K2Hg6S7 (P-421m): calculated and measured properties

Band gap. Measurements give 1.51 eV. Calculations give 1.51 eV with HSE06 hybrid DFT, 1.42 eV with HSEsol and 0.95 eV with r2SCAN meta-GGA.

Density. Measurements give 6.43 g/cm³ (X-ray density). Calculations give 6.27 g/cm³ with r2SCAN meta-GGA and 6.12 g/cm³ with HSEsol.